First-principles data

Task: estimate the HSE06 result for the Rh-Pt-Ni-Ga compound RhPtNiGa (#216) (remark: doubtful: it includes the strain energy of another functional's geometry).
Answer: formation energy -0.56 eV per atom

Q: What does r2SCAN+SOC give for the neutral Y self-interstitial (Yᵢ) in Y-Pd-Ag compound Y₂PdAg (#123) (supercell of 32 atoms)?
A: The electronic DOS in a window of about ±0.4 eV centered on the Fermi energy is 0.657 states/eV per atom.

Task: estimate the PET-OMat-S (machine-learned potential) result for Mn2FeGe (F-43m).
Answer: arithmetic mean of the Voigt and Reuss shear moduli 104.8 GPa, VRH-averaged elastic modulus E 270.1 GPa, C11 307.8 GPa, C12 165.5 GPa, C44 135.8 GPa and polycrystalline Poisson's ratio ν (Hill average) 0.289

Q: What does r2SCAN give for a neutral Ge vacancy (site 4 of 11) in SnGe15 (Amm2) (32-atom cell)?
A: The average outward relaxation of the first-neighbor shell around the defect is -0.236 Å and the maximum host-atom displacement is 0.258 Å.

Task: estimate the SOGGA result for the (10-11) facet of Ag-Cu-Sn compound AgCu₂Sn₄ (#166) (7.4 Å thick).
Answer: E_vac − EF 4.12 eV

Q: What does r2SCAN+rVV10 give for the (110) facet of lanthanum yttrium nickel germanide LaYNi₂Ge₄ (#38) (5.9 Å thick) (remark: doubtful: it includes the strain energy of another functional's geometry)?
A: The surface energy is 1.40 J m⁻².

Q: What does SCAN+rVV10 give for a neutral O vacancy in SrPbTeO6 (P312) (27-atom cell, from the pure elements) (remark: doubtful: it includes the strain energy of another functional's geometry)?
A: The ΔEf is 2.62 eV.

Task: estimate the PBEsol result for the (110) surface of Ta4Nb2C5 (C2/m) (9.0 Å film).
Answer: surface energy 3.17 J m⁻²